harmonic transition-state theory on optB88-vdW//rev-vdW-DF2 predicts that the reaction TiF4* + SiI3* → TiF3* + SiFI3* on Si/Ti-terminated C54-TiSi2(131) (axes a < b < c) (remark: the same calculation in rev-vdW-DF2 missed its lab check on barriers; an adsorbate has partly split; close to its periodic image, so may depend on the cell's size; only an estimate, as no saddle converged) has a 300 °C reverse rate constant per site at unit coverages, log10(k/s⁻¹) of 1.0.

harmonic transition-state theory on optB88-vdW//rev-vdW-DF2 gives the splitting of surface-bound SiH2CH3 into surface-bound SiHCH3 and one hydrogen adatom on the nickel/silicon-terminated (010) face of NiSi (b the shortest axis, c the longest) (remark: the same calculation in rev-vdW-DF2 missed its lab check on barriers; the path may not begin at the reactant's pose; no saddle, as the path falls straight to the products) a 300 °C reverse rate constant per site at unit coverages, log10(k/s⁻¹) of 7.3.

harmonic transition-state theory on RPBE//rev-vdW-DF2 gives the reaction SiH2I2* → SiHI2* + H* on Si-terminated PtSi(011) (axes b < a < c) precovered with 3.8 CH2CHCH2 per nm² (supercell area of 1.58 nm²) (remark: the barrier may be too high, as the path starts above the reactants' lowest state; the layer rearranges into a higher form than its reference, and a lower one may exist) a 300 °C reverse rate constant per site at unit coverages, log10(k/s⁻¹) of -3.5 and a log₁₀ of the reaction probability per gas-surface collision at 300 °C, without blocking by the layer of -19.1.

harmonic transition-state theory on RPBE//rev-vdW-DF2 predicts that the dissociation of adsorbed CH3CH2I into adsorbed CH2CH2I and H on CO-precovered Rh(111) (9.9 CO per nm²) (supercell area of 1.01 nm²) has a 300 °C reverse rate constant per site at unit coverages, log10(k/s⁻¹) of 9.4 and a log₁₀ of the reaction probability per gas-surface collision at 300 °C, without blocking by the layer of -28.6.

harmonic transition-state theory on rev-vdW-DF2 gives the conversion of adsorbed Mo(NH)I to adsorbed Mo(HI)N on Mo/N-terminated β-Mo2N(001) (remark: this method missed its lab check on barriers; a lower path, on which other bonds change too, may exist) a base-10 logarithm of the reverse reaction rate constant in s⁻¹ at 300 °C of 6.0.

harmonic transition-state theory on optB88-vdW//rev-vdW-DF2 predicts that the breakup of surface-bound SiH3I into an adsorbed SiH2I fragment and one hydrogen adatom on the scandium/silicon-terminated (010) face of ScSi (c the shortest axis, b the longest) (remark: the same calculation in rev-vdW-DF2 missed its lab check on barriers; a bond is so stretched that an adsorbate may be little more than its pieces; the path may rise further; the barrier may be far too high, as the path may not begin at the reactant's lowest pose; it probably has a faster way to split; only an estimate, as no saddle converged) has a 300 °C reverse rate constant per site at unit coverages, log10(k/s⁻¹) of -3.0.

harmonic transition-state theory on RPBE//rev-vdW-DF2 gives the elementary step Si2H6(ads) + I(ads) → SiH3SiH2(ads) + HI(ads) on Si-terminated NbSi2(10-12) at a precoverage of 5.2 I nm⁻² (supercell area of 1.53 nm²) (remark: the layer rearranges into a higher form than its reference, and a lower one may exist; the barrier may be too high, as the path starts above the reactants' lowest state) a 300 °C reverse rate constant per site at unit coverages, log10(k/s⁻¹) of -13.2.

harmonic transition-state theory on r2SCAN+rVV10//rev-vdW-DF2 predicts that the reaction Mo(CH2CHCH2)Cp(CO)2* → Mo(CH2CHCH2)Cp(CO)* + CO* on Mo(111) (remark: the same calculation in rev-vdW-DF2 missed its lab check on barriers; an adsorbate's ring lies on the surface, and has nearly left its metal) has a 300 °C reverse rate constant per site at unit coverages, log10(k/s⁻¹) of 4.1.

harmonic transition-state theory on RPBE//rev-vdW-DF2 predicts that the reaction ZrCp2Cl2* + AlCl3* → ZrCp2Cl* + AlCl4* on Al-terminated D023-ZrAl3(110) (remark: only an estimate, as no saddle converged; further bonds break past the saddle) has a 300 °C reverse rate constant per site at unit coverages, log10(k/s⁻¹) of 8.6.

harmonic transition-state theory on optB88-vdW//rev-vdW-DF2 predicts that the reaction Ir(C2H4)2(acac)* + O* → Ir(C2H4)2* + CH3C(O)2CHC(CH3)O* on Ir(100) (acac: acetylacetonate) (remark: the same calculation in rev-vdW-DF2 missed its lab check on barriers; a bond is so stretched that an adsorbate may be little more than its pieces; the path may rise further; only an estimate, as no saddle converged) has a 300 °C reverse rate constant per site at unit coverages, log10(k/s⁻¹) of -0.7.

harmonic transition-state theory on RPBE//rev-vdW-DF2 gives SiHBr3(a) → SiHBr2(a) + Br(a) on the Si-terminated (110) face of Mo5Si3 a 300 °C reverse rate constant per site at unit coverages, log10(k/s⁻¹) of -6.9 and a common logarithm of the reaction probability per molecule striking the surface from the gas at 300 °C of -11.4.

harmonic transition-state theory on r2SCAN+rVV10//rev-vdW-DF2 gives the reaction C6H6* → cyclo[CCHCHCHCHCH]* + H* on Ru/Si-terminated CsCl-type RuSi(110) precovered with 14.4 Si per nm² (0.97 nm² cell) (remark: the same calculation in rev-vdW-DF2 missed its lab check on clean surfaces' barriers; the surface itself rearranges) a 300 °C reverse rate constant per site at unit coverages, log10(k/s⁻¹) of 1.5.

harmonic transition-state theory on optB88-vdW//rev-vdW-DF2 predicts that Al(CH3)3(a) → Al(CH3)2(a) + CH3(a) on Al-terminated Al3Ti(110) with 3.6 adsorbed CH3CH(CH3)O per nm² (supercell area of 1.4 nm²) (remark: the same calculation in rev-vdW-DF2 missed its lab check on clean surfaces' barriers; the layer rearranges into a higher form than its reference, and a lower one may exist; an adsorbed state may be short-lived; the saddle has no imaginary mode on a rigid slab) has a 300 °C reverse rate constant per site at unit coverages, log10(k/s⁻¹) of 2.8.

harmonic transition-state theory on optB88-vdW//rev-vdW-DF2 predicts that the surface reaction Si2H6_ad → SiH3SiH2_ad + H_ad on Si-terminated MoSi2(112) (tetragonal phase) in the presence of 5.6 coadsorbed I per nm² (supercell area of 1.24 nm²) (remark: the same calculation in rev-vdW-DF2 missed its lab check on clean surfaces' barriers; the surface itself rearranges; the layer rearranges into a higher form than its reference, and a lower one may exist; the barrier may be far too high, as the path may not begin at the reactant's lowest pose; the search may have missed a lower arrangement of the layer) has a 300 °C reverse rate constant per site at unit coverages, log10(k/s⁻¹) of 5.2.

harmonic transition-state theory on r2SCAN+rVV10//rev-vdW-DF2 gives the reaction Ni(CH3CH(CH2)CH3)Cl* → Ni(CH3C(CH2)CH3)Cl* + H* on Al-terminated NiAl(100) (remark: the same calculation in rev-vdW-DF2 missed its lab check on barriers; a bond is so stretched that an adsorbate may be little more than its pieces; the barrier may be too low, as DFT didn't follow the whole path) a 300 °C reverse rate constant per site at unit coverages, log10(k/s⁻¹) of 8.0.

harmonic transition-state theory on optB88-vdW//rev-vdW-DF2 predicts that the reaction SiH2Cl2* → SiH2Cl* + Cl* on Si-terminated TaSi2(10-12) precovered with 3.9 N(CH3)2 per nm² (1.53 nm² cell) (remark: the same calculation in rev-vdW-DF2 missed its lab check on clean surfaces' barriers; the layer rearranges into a higher form than its reference, and a lower one may exist; further bonds break past the saddle) has a 300 °C reverse rate constant per site at unit coverages, log10(k/s⁻¹) of 2.4 and a log₁₀ of the reaction probability per gas-surface collision at 300 °C, without blocking by the layer of -8.8.

harmonic transition-state theory on r2SCAN+rVV10//rev-vdW-DF2 predicts that the reaction Ru(cyclo[CCHCHCHCH])* → Ru* + cyclo[CCHCHCHCH]* on Al/Ru-terminated RuAl(110) (remark: the same calculation in rev-vdW-DF2 missed its lab check on barriers; no saddle, and the path may rise further; the slab's lower magnetic state isn't used) has a 300 °C reverse rate constant per site at unit coverages, log10(k/s⁻¹) of 6.7.

harmonic transition-state theory on RPBE//rev-vdW-DF2 predicts that the surface reaction between Zn(C2H5)* and WOF4* giving Zn(C2H5)F* and WOF3* on tungsten (110) (remark: an adsorbate has partly split; a lower path, on which other bonds change too, may exist; only an estimate, as no saddle converged) has a 300 °C reverse rate constant per site at unit coverages, log10(k/s⁻¹) of -3.7.

harmonic transition-state theory on optB88-vdW//rev-vdW-DF2 gives the reaction Ni(CH3CH(CH3)NCHCHNC(CH3)CH3)(iPr-dad)* → Ni(iPr-dad)* + CH3CH(CH3)NCHCHNC(CH3)CH3* on Al-terminated Ni2Al3(10-11) (iPr-dad: 1,4-diisopropyl-1,4-diazabutadiene) (remark: the same calculation in rev-vdW-DF2 missed its lab check on barriers; no saddle, as the path falls straight to the products; a reactant or product has no intact minimum) a 300 °C reverse rate constant per site at unit coverages, log10(k/s⁻¹) of 3.0.

harmonic transition-state theory on RPBE//rev-vdW-DF2 gives the reaction Al(CH3)3Cl* → Al(CH3)3* + Cl* on Ru(0001) (remark: only an estimate, as no saddle converged) a 300 °C reverse rate constant per site at unit coverages, log10(k/s⁻¹) of 12.7.

harmonic transition-state theory on optB88-vdW//rev-vdW-DF2 predicts that CoH(PF2)(ads) → Co(PF2)(ads) + H(ads) on CoAl(110) with mixed Al/Co termination (remark: the same calculation in rev-vdW-DF2 missed its lab check on barriers; a ligand is bound by another atom than usual) has a 300 °C reverse rate constant per site at unit coverages, log10(k/s⁻¹) of 11.4.

harmonic transition-state theory on rev-vdW-DF2 predicts that the reaction AlCpI2* → AlCpI* + I* on Al/Cu-terminated θ-CuAl2(101) (remark: this method missed its lab check on barriers; a lower minimum than the products' lies just after the saddle) has a 300 °C reverse rate constant per site at unit coverages, log10(k/s⁻¹) of 12.7.

harmonic transition-state theory on rev-vdW-DF2 predicts that the surface step HCOOH* + F* → HCOO* + HF* on the (111) face of platinum (remark: this method missed its lab check on barriers) has a 300 °C reverse rate constant per site at unit coverages, log10(k/s⁻¹) of 6.4.

harmonic transition-state theory on RPBE//rev-vdW-DF2 predicts that N loss from HCN* to form CH* and N* on the Si-terminated (112) facet of tetragonal-phase WSi2 already carrying 14.5 Si adatoms per nm² (supercell area of 1.24 nm²) (remark: the surface itself rearranges; the search may have missed a lower arrangement of the layer) has a 300 °C reverse rate constant per site at unit coverages, log10(k/s⁻¹) of -5.1 and a common logarithm of the reaction probability per molecule striking the surface from the gas at 300 °C of 0.0.